DFT results

Calculations on Te at the Cl position (next to 6 K) in monoclinic CsK₅Cl₆ (C2/m, #12) (8.33% Te-doped) with mBJ (remark: doubtful) yield a calculated width of the largest electronic gap close to EF of 3.811 eV.